Q: What does transition-state theory on ωB97M-V//r2SCAN+rVV10 give for iodoethane adsorbed on amorphous SiO2 with 4.1×10¹⁴ OH/cm² (in-plane cell area 1.45 nm²) (remark: not checked against measurements; one patch of a glass that a learned potential made; the slab has a lower form)?
A: The Arrhenius Ea for molecular desorption at 250 °C is 0.64 eV, the common logarithm of k_des in s⁻¹ for the molecularly adsorbed species leaving intact at 150 °C is 8.5, the common logarithm of k_des in s⁻¹ for the molecularly adsorbed species leaving intact at 250 °C is 10.0, the common logarithm of k_des in s⁻¹ for the molecularly adsorbed species leaving intact at 350 °C is 11.0 and the common logarithm of k_des in s⁻¹ for the molecularly adsorbed species leaving intact at 450 °C is 11.7.